Simulation summary

crystal	case	theory	remark	(+2/+1) charge transition level above the VBM of amorphous HfO2 [eV]	(+1/0) charge transition level above the VBM of amorphous HfO2 [eV]
defect complex of an oxygen vacancy and an added nitrogen atom near the a-HfO2/a-SiO2 heterointerface	1.2 Å from interface 1 on the amorphous HfO2 side	TASK	one site in one model; a metastable level in HSE06; includes a wider rearrangement of the stack; the same calculation in HSE06 missed its lab check	1.92	1.00